1. half-Heusler PtGdSb (100) surface, outermost layer a half layer of Pt, subsurface GdSb: r2SCAN meta-GGA work function 3.74 eV
2. 6H-perovskite Ir2NiBa3O9 (10-10) surface, outermost layer a half layer of Ba2Ni2, subsurface O: r2SCAN meta-GGA work function 3.45 eV
3. LaIr3B2 in P6/mmm, (10-10) surface, ending in LaIr over B: r2SCAN meta-GGA work function 4.07 eV
4. Sc3CS2 (011) surface in Immm, outermost layer a half layer of S, subsurface Sc: r2SCAN meta-GGA work function 3.98 eV
5. LaSi2P6 (110) surface in Cmc21, outermost layer P, subsurface 2 P: r2SCAN meta-GGA work function 4.76 eV
6. NiCuSb2 in P-3m1, (0001) surface, ending in Cu over Sb: r2SCAN meta-GGA work function 3.84 eV
7. In2HgTe2 (001) surface in P21/m, outermost layer Hg, subsurface InTe: r²SCAN+rVV10 work function 4.33 eV
8. Fe8V4Tb (101) surface in I4/mmm, outermost layer V, subsurface 4 Fe: r2SCAN meta-GGA work function 4.22 eV
9. Ga4Mo (110) surface in Im-3m, outermost layer a half layer of Ga, subsurface MoGa2: r2SCAN meta-GGA work function 4.52 eV
10. TiZr2Te6 (40-1) surface in C2/m, outermost layer Te, subsurface Te, Ti, Te and Zr: r²SCAN+rVV10 work function 5.20 eV
11. Ti8ON7 (311) surface in Fm-3m, outermost layer Ti, subsurface 3 Ti: r2SCAN meta-GGA work function 3.44 eV
12. Fe2W (10-11) surface in P63/mmc, outermost layer 2 Fe, subsurface Fe: r2SCAN meta-GGA work function 4.22 eV